Computed values

GGA-PBEsol gives Cu2SO3 (P21/c) (+1.6% biaxial strain in the (010) plane) a mean electron effective mass of 1.71 electron masses. BLYP predicts that Si<sub>5</sub>Se<sub>6</sub> (C2/m) has a density of states within about 0.4 eV of the Fermi level of 0.344 states/eV per atom. HSE gives Al<sub>2</sub>YInN<sub>4</sub> (P3m1) (-1.5% biaxial strain parallel to (0001)) a calculated band gap of 2.42 eV. GAM predicts that Be<sub>4</sub>Cd<sub>2</sub>Se<sub>3</sub>Te<sub>3</sub> (P3m1) (+1.6% biaxial strain parallel to (0001)) has a volume of 25.8 Å³ per atom.